DFT results

Ca2TaIr4Si3 in P-4m2, neutral Si_Ir (site 1 of 3), vs. pure elements, 30 atoms/cell | TM (remark: doubtful: it includes the strain energy of another functional's geometry) | formation energy: 1.8 eV
LaHI2, neutral V_La in a sheet, vs. pure elements, 64 atoms/cell | hybrid DFT (HSE06) | formation energy: 10.6 eV
Ba4Ni in Fdd2, neutral H_i, supercell of 30 atoms, under nickel-rich conditions | r²SCAN+rVV10 (remark: doubtful: it includes the strain energy of another functional's geometry) | formation energy: -0.7 eV
Ca6InO8 in Fm-3m, neutral B interstitial, 30-atom cell, from the pure elements | DFT (r2SCAN) | formation energy: -5.1 eV
Mg2GeO4 in Fddd, neutral O vacancy, 28-atom cell, from the pure elements | vdW-DF-cx (remark: doubtful: it includes the strain energy of another functional's geometry) | formation energy: 3.6 eV
Sc2HfPd3Ge3 in Amm2, neutral Ge_Sc, vs. pure elements, 36 atoms/cell | DFT-PBEsol | formation energy: 3.1 eV
LiScNiSi in F-43m, neutral Li_Sc, vs. pure elements, 32 atoms/cell | MS2 (remark: doubtful: it includes the strain energy of another functional's geometry) | formation energy: 1.5 eV
ZrTiPt2Si2 in P-4m2, neutral Pt_Ti, vs. pure elements, 48 atoms/cell | DFT-PBEsol | formation energy: 4.1 eV
In2Ga2S3Te in P3m1, neutral Ga_Te, vs. pure elements, 32 atoms/cell | DFT (LDA) (remark: doubtful: it includes the strain energy of another functional's geometry) | formation energy: 2.0 eV
Fe2CoGa in P4/mmm, neutral N_i, vs. pure elements, 32 atoms/cell | DFT-PBEsol | formation energy: -0.9 eV
ScZr7 in Immm, neutral O_i, supercell of 24 atoms, under zirconium-rich conditions | DFT-PBEsol | formation energy: -5.8 eV
MgCd2ZnSe4 in Pm, neutral V_Se (next to 1 Cd, 1 Mg and 2 Zn), vs. pure elements, 32 atoms/cell | DFT (r2SCAN) | formation energy: 3.6 eV
In3AlAs2Sb2 in Amm2, neutral Sb_Al, vs. pure elements, 32 atoms/cell | DFT (r2SCAN) | formation energy: 1.6 eV
Zr3TiTe8 in C2/m, neutral F_i, vs. pure elements, 24 atoms/cell | rVV10 | formation energy: -2.2 eV
Ta3NbV2C6 in P3m1, neutral C vacancy (site 6 of 6), 48-atom cell, from the pure elements | hybrid DFT (HSE06) (remark: doubtful: it includes the strain energy of another functional's geometry) | formation energy: -0.4 eV
BaNbP2O8 in C2/m, neutral O interstitial, 36-atom cell, from the pure elements | MACE-MPA-0 (machine-learned potential) | formation energy: -2.5 eV
Y2Sc3InN6 in Pmm2, neutral Sc-on-Y antisite (site 2 of 2), 24-atom cell, from the pure elements | SevenNet-0 (machine-learned potential) | formation energy: -0.5 eV
NbMo2Pt in P42/mmc, neutral Mo vacancy, 32-atom cell, from the pure elements | optPBE-vdW (remark: doubtful: it includes the strain energy of another functional's geometry) | formation energy: 2.0 eV
SrLaAg2Ge2 in P-3m1, neutral La_i, vs. pure elements, 24 atoms/cell | DFT-PBEsol | formation energy: 0.8 eV
Pd5AuIn6 in P2/m, neutral Au_Pd (site 1 of 3), vs. pure elements, 24 atoms/cell | DFT (r2SCAN) | formation energy: 1.0 eV
GaB2NAs2 in P3m1, neutral B-on-Ga antisite, 54-atom cell, from the pure elements | r²SCAN+D3(BJ)+SOC (remark: doubtful: it includes the strain energy of another functional's geometry) | formation energy: 2.1 eV
SrRuCoAs2 in I-4m2, neutral Ru-on-Co antisite, 25-atom cell, from the pure elements | PET-OMat-S (machine-learned potential) | formation energy: -0.1 eV
Sn2Ge3 in I41, neutral Ge_i, supercell of 30 atoms, under tin-rich conditions | DFT (r2SCAN) | formation energy: 3.1 eV
MgMn2SnO6 in R3, neutral Sn_Mn (site 1 of 2), vs. pure elements, 40 atoms/cell | DFT (r2SCAN) | formation energy: 1.0 eV
GaAlPSb in P2/m, neutral Ga-on-P antisite, 32-atom cell, from the pure elements | MACE-MPA-0 (machine-learned potential) | formation energy: 0.5 eV
NpOSe in P4/nmm, neutral V_Np, vs. pure elements, 24 atoms/cell | MACE-MPA-0 (machine-learned potential) | formation energy: 5.5 eV
MgP2 in Pna21, neutral V_P (site 2 of 2), supercell of 48 atoms, under magnesium-rich conditions | DFT-PBEsol | formation energy: 1.7 eV
Ca2Zn3Ga4Sn in P-4m2, neutral C interstitial, 30-atom cell, from the pure elements | SevenNet-0 (machine-learned potential) | formation energy: 2.4 eV
Sc5IrPt4 in P4/mmm, neutral V_Sc (site 2 of 3), vs. pure elements, 40 atoms/cell | DFT (r2SCAN) (remark: doubtful) | formation energy: 2.8 eV
ZrTiMoPd in F-43m, neutral V_Mo, vs. pure elements, 32 atoms/cell | TM (remark: doubtful: it includes the strain energy of another functional's geometry) | formation energy: 1.2 eV
Cu8In3Sn in P3m1, neutral In_Cu (site 1 of 4), vs. pure elements, 36 atoms/cell | hybrid DFT (HSE06) (remark: doubtful: it includes the strain energy of another functional's geometry) | formation energy: 1.1 eV
Pd13In3 in Amm2, neutral V_Pd (site 4 of 7), supercell of 32 atoms, under palladium-rich conditions | hybrid DFT (HSE06) (remark: doubtful: it includes the strain energy of another functional's geometry) | formation energy: 1.4 eV